Calculated properties

With DFT-PBEsol, we obtain for rock-salt aluminum nitride (+1% biaxial strain parallel to (111)) a lowest optical-branch frequency at the BZ center (negative for an imaginary mode) of 442.4 1/cm, an average ε_∞ of 5.218, a n_∞ (orientational average) of 2.284 and a birefringence (n_e − n_o) of -0.016. Experimentally, unstrained AlN (P63mc) has an electronic permittivity of 4.6. Experimentally, unstrained AlN (wurtzite, P63mc) has a refractive index of 2.2 (300 K).
Calculations on AlO8Si2Ta (space group #119) (at the lattice parameters of ScSi2TaO8) with DFT (LDA) yield a lowest optical-branch frequency at the BZ center (negative for an imaginary mode) of -43.26 1/cm, an average ε_∞ of 4.157, a n_∞ (orientational average) of 2.039 and a birefringence (n_e − n_o) of 0.082.
Calculations on an ultrathin sheet of MoSSe (under an in-plane biaxial strain of +2%) with DFT-PBE yield a lowest optical-branch frequency at the BZ center (negative for an imaginary mode) of 196.5 1/cm.
Calculations on Cd3Se2Te (space group #36) (under uniaxial strain of -3.6% in the [100] direction) with bond-order (force field) yield a lowest optical-branch frequency at the BZ center (negative for an imaginary mode) of 54.42 1/cm.
Calculations on ClIn2Sb (space group #31) (under uniaxial strain of -2% in the [010] direction) with DFT-PBEsol yield a lowest optical-branch frequency at the BZ center (negative for an imaginary mode) of 13.77 1/cm.
Calculations on B2 ruthenium monosilicide (applied [001]–[110] shear of +1.2%) with PET-OMat-S (machine-learned potential) yield a lowest optical-branch frequency at the BZ center (negative for an imaginary mode) of 215.3 1/cm.
Calculations on Al3As2Sb (space group #156) with DFT-PBEsol yield a lowest optical-branch frequency at the BZ center (negative for an imaginary mode) of 50.33 1/cm.
With DFT-PBE, we obtain for ordered NaCl0.5Br0.5 (space group #166) (remark: doubtful) a lowest optical-branch frequency at the BZ center (negative for an imaginary mode) of 85.52 1/cm.
Calculations on layered perovskite Li2O7SrTa2 (space group #139) with DFT-r2SCAN yield a lowest optical-branch frequency at the BZ center (negative for an imaginary mode) of 73.12 1/cm.
Calculations on GeSb7 (space group #160) with DFT-PBE yield a lowest optical-branch frequency at the BZ center (negative for an imaginary mode) of 43.67 1/cm.
Calculations on IrMoSi (space group #216) with DFT-PBE yield a lowest optical-branch frequency at the BZ center (negative for an imaginary mode) of 237.6 1/cm.
Calculations on Li2NbO6Ta (space group #225) with DFT-PBEsol yield a lowest optical-branch frequency at the BZ center (negative for an imaginary mode) of -226.3 1/cm, an average ε_∞ of 5.744, a n_∞ (orientational average) of 2.397 and a birefringence (n_e − n_o) of 0.000.